Simulation summary

CH3* → CH2* + H* on Al/Sc-terminated Al3Sc(111) | harmonic transition-state theory on r²SCAN+rVV10//rev-vdW-DF2 (remark: the same calculation in rev-vdW-DF2 missed its lab check on barriers) | log10 of the forward rate constant in s⁻¹ at 200 °C: 3.5 | log10 of the forward rate constant in s⁻¹ at 300 °C: 5.1 | log10 of the forward rate constant in s⁻¹ at 400 °C: 6.3 | base-10 logarithm of the per-site reverse rate constant in s⁻¹ at 300 °C and unit coverages: 1.3
reaction MoH2Cp2* → MoH2(cyclo[CCHCHCHCH])(Cp)* + H* on Si-terminated hexagonal MoSi2(10-11) | harmonic transition-state theory on r²SCAN+rVV10//rev-vdW-DF2 (remark: the same calculation in rev-vdW-DF2 missed its lab check on barriers) | log10 of the forward rate constant in s⁻¹ at 200 °C: 5.2 | log10 of the forward rate constant in s⁻¹ at 300 °C: 6.3 | log10 of the forward rate constant in s⁻¹ at 400 °C: 7.2 | base-10 logarithm of the per-site reverse rate constant in s⁻¹ at 300 °C and unit coverages: -9.3 | log10 of the reactive sticking probability at 300 °C: -0.1
CCHCHCCCO* → CCHCHCC* + CO* on Mo(111) | harmonic transition-state theory on RPBE//rev-vdW-DF2 (remark: the barrier may be too low, as DFT didn't follow the whole path) | log10 of the forward rate constant in s⁻¹ at 200 °C: 7.1 | log10 of the forward rate constant in s⁻¹ at 300 °C: 8.2 | log10 of the forward rate constant in s⁻¹ at 400 °C: 9.0 | base-10 logarithm of the per-site reverse rate constant in s⁻¹ at 300 °C and unit coverages: 5.1
reaction CHNH(a) → HCN(a) + H(a) on IrSi(011), Si termination, b < a < c axis convention | harmonic transition-state theory on optB88-vdW//rev-vdW-DF2 (remark: the same calculation in rev-vdW-DF2 missed its lab check on barriers) | log10 of the forward rate constant in s⁻¹ at 200 °C: -3.2 | log10 of the forward rate constant in s⁻¹ at 300 °C: -0.4 | log10 of the forward rate constant in s⁻¹ at 400 °C: 1.7 | base-10 logarithm of the per-site reverse rate constant in s⁻¹ at 300 °C and unit coverages: 4.9
the reaction SiI2OCH3* → CH3O* + SiI2* on Si-terminated NbSi2(10-12) | harmonic transition-state theory on optB88-vdW//rev-vdW-DF2 (remark: the same calculation in rev-vdW-DF2 missed its lab check on barriers) | log10 of the forward rate constant in s⁻¹ at 200 °C: 10.0 | log10 of the forward rate constant in s⁻¹ at 300 °C: 10.5 | log10 of the forward rate constant in s⁻¹ at 400 °C: 10.8
loss of chlorine to the surface, cyclo[CH(SiCl2)CHCHCHCH]* → cyclo[CH(SiCl)CHCHCHCH]* + Cl*, on Si-terminated C54-TiSi2(111) | harmonic transition-state theory on rev-vdW-DF2 (remark: this method missed its lab check on barriers) | log10 of the forward rate constant in s⁻¹ at 200 °C: 11.2 | log10 of the forward rate constant in s⁻¹ at 300 °C: 11.5 | log10 of the forward rate constant in s⁻¹ at 400 °C: 11.7 | base-10 logarithm of the per-site reverse rate constant in s⁻¹ at 300 °C and unit coverages: 11.8
the reaction NO* → N* + O* on Al/Ir-terminated IrAl(110) | harmonic transition-state theory on r²SCAN+rVV10//rev-vdW-DF2 (remark: the same calculation in rev-vdW-DF2 missed its lab check on barriers) | log10 of the forward rate constant in s⁻¹ at 200 °C: 7.7 | log10 of the forward rate constant in s⁻¹ at 300 °C: 8.4 | log10 of the forward rate constant in s⁻¹ at 400 °C: 8.9 | base-10 logarithm of the per-site reverse rate constant in s⁻¹ at 300 °C and unit coverages: -7.2
Hacac* → acac* + H* on the Cu(111) surface, Hacac: acetylacetone (enol), acac: acetylacetonate | harmonic transition-state theory on r²SCAN+rVV10//rev-vdW-DF2 (remark: the same calculation in rev-vdW-DF2 missed its lab check on barriers) | log10 of the forward rate constant in s⁻¹ at 200 °C: 4.9 | log10 of the forward rate constant in s⁻¹ at 300 °C: 6.3 | log10 of the forward rate constant in s⁻¹ at 400 °C: 7.2 | base-10 logarithm of the per-site reverse rate constant in s⁻¹ at 300 °C and unit coverages: 3.6 | log10 of the reactive sticking probability at 300 °C: -3.4
CH3N(C)CH2CH2NCH* → CH3N(C)CH2CH2N* + CH* on Al/Ni-terminated NiAl(110) | harmonic transition-state theory on optB88-vdW//rev-vdW-DF2 (remark: the same calculation in rev-vdW-DF2 missed its lab check on barriers) | log10 of the forward rate constant in s⁻¹ at 200 °C: 3.2 | log10 of the forward rate constant in s⁻¹ at 300 °C: 5.0 | log10 of the forward rate constant in s⁻¹ at 400 °C: 6.2 | base-10 logarithm of the per-site reverse rate constant in s⁻¹ at 300 °C and unit coverages: 1.5
surface reaction CH2(ads) + O(ads) → CH(ads) + OH(ads) on Ru(10-11) | harmonic transition-state theory on RPBE//rev-vdW-DF2 | log10(kf/s⁻¹) at 200 °C, per site at unit coverages: 2.4 | log10(kf/s⁻¹) at 300 °C, per site at unit coverages: 4.3 | log10(kf/s⁻¹) at 400 °C, per site at unit coverages: 5.6 | base-10 logarithm of the per-site reverse rate constant in s⁻¹ at 300 °C and unit coverages: 2.3
the reaction Al(CH3CH(CH2)CH3)(Cp)* → Al(Cp)* + CH3CH(CH2)CH3* on Al-terminated RuAl(100) | harmonic transition-state theory on optB88-vdW//rev-vdW-DF2 (remark: the same calculation in rev-vdW-DF2 missed its lab check on barriers; the saddle has no imaginary mode on a rigid slab) | log10 of the forward rate constant in s⁻¹ at 200 °C: 5.9 | log10 of the forward rate constant in s⁻¹ at 300 °C: 7.3 | log10 of the forward rate constant in s⁻¹ at 400 °C: 8.3 | base-10 logarithm of the per-site reverse rate constant in s⁻¹ at 300 °C and unit coverages: 8.7
surface step H2* + Br* → HBr* + H* over Si-terminated TaSi2(10-12) | harmonic transition-state theory on RPBE//rev-vdW-DF2 (remark: a lower path, on which other bonds change too, may exist) | log10(kf/s⁻¹) at 200 °C, per site at unit coverages: -4.6 | log10(kf/s⁻¹) at 300 °C, per site at unit coverages: -2.1 | log10(kf/s⁻¹) at 400 °C, per site at unit coverages: -0.4 | base-10 logarithm of the per-site reverse rate constant in s⁻¹ at 300 °C and unit coverages: 7.5
dissociation of Ti(cyclo[CCHCHCHCHCH])(C6H6)* into Ti(C6H6)* and cyclo[CCHCHCHCHCH]* on the Al-terminated Al3Ti(110) surface | harmonic transition-state theory on optB88-vdW//rev-vdW-DF2 (remark: the same calculation in rev-vdW-DF2 missed its lab check on barriers) | log10 of the forward rate constant in s⁻¹ at 200 °C: 11.5 | log10 of the forward rate constant in s⁻¹ at 300 °C: 11.7 | log10 of the forward rate constant in s⁻¹ at 400 °C: 11.9 | base-10 logarithm of the per-site reverse rate constant in s⁻¹ at 300 °C and unit coverages: 8.5
decomposition CH2OH* → CHOH* + H* over Al-terminated γ-TiAl(110) | harmonic transition-state theory on rev-vdW-DF2 (remark: this method missed its lab check on barriers) | log10 of the forward rate constant in s⁻¹ at 200 °C: 5.1 | log10 of the forward rate constant in s⁻¹ at 300 °C: 6.4 | log10 of the forward rate constant in s⁻¹ at 400 °C: 7.4 | base-10 logarithm of the per-site reverse rate constant in s⁻¹ at 300 °C and unit coverages: 4.3
surface reaction Al(CH3)3F(ads) + RhF5(ads) → Al(CH3)2F(ads) + Rh(CH3)F5(ads) on Rh(111) | harmonic transition-state theory on r²SCAN+rVV10//rev-vdW-DF2 (remark: the same calculation in rev-vdW-DF2 missed its lab check on barriers; a bond is so stretched that an adsorbate may be little more than its pieces; a pose with a barely broken bond is lower; only an estimate, as no saddle converged; the slab's lower magnetic state isn't used; further bonds break past the saddle) | log10(kf/s⁻¹) at 200 °C, per site at unit coverages: 8.1 | log10(kf/s⁻¹) at 300 °C, per site at unit coverages: 8.8 | log10(kf/s⁻¹) at 400 °C, per site at unit coverages: 9.3
reaction RuCl4* + Si* → RuCl3* + SiCl* on Ru/Si-terminated CsCl-type RuSi(110) | harmonic transition-state theory on optB88-vdW//rev-vdW-DF2 (remark: the same calculation in rev-vdW-DF2 missed its lab check on barriers; the barrier may be too low, as DFT didn't follow the whole path) | log10(kf/s⁻¹) at 200 °C, per site at unit coverages: 7.8 | log10(kf/s⁻¹) at 300 °C, per site at unit coverages: 8.7 | log10(kf/s⁻¹) at 400 °C, per site at unit coverages: 9.2 | base-10 logarithm of the per-site reverse rate constant in s⁻¹ at 300 °C and unit coverages: 2.4
reaction IrCp(CO)2* → Ir(CO)2* + (Cp)* on Ir(111) | harmonic transition-state theory on optB88-vdW//rev-vdW-DF2 (remark: the same calculation in rev-vdW-DF2 missed its lab check on barriers) | log10 of the forward rate constant in s⁻¹ at 200 °C: 8.7 | log10 of the forward rate constant in s⁻¹ at 300 °C: 9.5 | log10 of the forward rate constant in s⁻¹ at 400 °C: 10.0 | base-10 logarithm of the per-site reverse rate constant in s⁻¹ at 300 °C and unit coverages: 6.7 | log10 of the reactive sticking probability at 300 °C: 0.0
the reaction Ta(HCl)NCl3* → TaNCl3* + HCl* on N-terminated ε-TaN(10-11) | harmonic transition-state theory on RPBE//rev-vdW-DF2 (remark: the barrier may be far too high, as the path may not begin at the reactant's lowest pose; no saddle, as the path falls straight to the products; a reactant or product has no intact minimum; further bonds break past the saddle) | log10 of the forward rate constant in s⁻¹ at 200 °C: 4.6 | log10 of the forward rate constant in s⁻¹ at 300 °C: 6.1 | log10 of the forward rate constant in s⁻¹ at 400 °C: 7.2
splitting of chemisorbed MoO2Br into adsorbed MoO2 and a bromine adatom on Si-terminated Mo3Si(110) | harmonic transition-state theory on rev-vdW-DF2 (remark: this method missed its lab check on barriers) | log10 of the forward rate constant in s⁻¹ at 200 °C: 5.0 | log10 of the forward rate constant in s⁻¹ at 300 °C: 6.4 | log10 of the forward rate constant in s⁻¹ at 400 °C: 7.4 | base-10 logarithm of the per-site reverse rate constant in s⁻¹ at 300 °C and unit coverages: 5.2
the reaction CH3NH2* → CH3NH* + H* on W(110) | harmonic transition-state theory on rev-vdW-DF2 (remark: this method missed its lab check on barriers) | log10 of the forward rate constant in s⁻¹ at 200 °C: 5.6 | log10 of the forward rate constant in s⁻¹ at 300 °C: 6.8 | log10 of the forward rate constant in s⁻¹ at 400 °C: 7.7 | base-10 logarithm of the per-site reverse rate constant in s⁻¹ at 300 °C and unit coverages: -1.3 | log10 of the reactive sticking probability at 300 °C: 0.0
the reaction CH3CHCHCH* → CH3CCHCH* + H* on Si-terminated PtSi(011) (axes b < a < c) | harmonic transition-state theory on rev-vdW-DF2 (remark: this method missed its lab check on barriers; the barrier may be too low, as DFT didn't follow the whole path) | log10 of the forward rate constant in s⁻¹ at 200 °C: 0.1 | log10 of the forward rate constant in s⁻¹ at 300 °C: 2.3 | log10 of the forward rate constant in s⁻¹ at 400 °C: 3.9 | base-10 logarithm of the per-site reverse rate constant in s⁻¹ at 300 °C and unit coverages: 2.6
CH3N(C)CHC* → CH3NC* + CHC* on Co(0001) | harmonic transition-state theory on r²SCAN+rVV10//rev-vdW-DF2 (remark: the same calculation in rev-vdW-DF2 missed its lab check on barriers) | log10 of the forward rate constant in s⁻¹ at 200 °C: 0.9 | log10 of the forward rate constant in s⁻¹ at 300 °C: 3.1 | log10 of the forward rate constant in s⁻¹ at 400 °C: 4.6 | base-10 logarithm of the per-site reverse rate constant in s⁻¹ at 300 °C and unit coverages: -1.1
conversion of adsorbed NH2 and adsorbed oxygen into adsorbed NH and adsorbed OH on Co/Si-terminated CoSi(100) | harmonic transition-state theory on RPBE//rev-vdW-DF2 | log10(kf/s⁻¹) at 200 °C, per site at unit coverages: 2.5 | log10(kf/s⁻¹) at 300 °C, per site at unit coverages: 4.3 | log10(kf/s⁻¹) at 400 °C, per site at unit coverages: 5.6 | base-10 logarithm of the per-site reverse rate constant in s⁻¹ at 300 °C and unit coverages: 7.5
surface reaction NiCl2* + SiI3* ⟶ NiCl* + SiClI3* on the Si-terminated NiSi2(111) slab | harmonic transition-state theory on RPBE//rev-vdW-DF2 (remark: only an estimate, as no saddle converged) | log10(kf/s⁻¹) at 200 °C, per site at unit coverages: 8.6 | log10(kf/s⁻¹) at 300 °C, per site at unit coverages: 9.2 | log10(kf/s⁻¹) at 400 °C, per site at unit coverages: 9.7 | base-10 logarithm of the per-site reverse rate constant in s⁻¹ at 300 °C and unit coverages: 10.8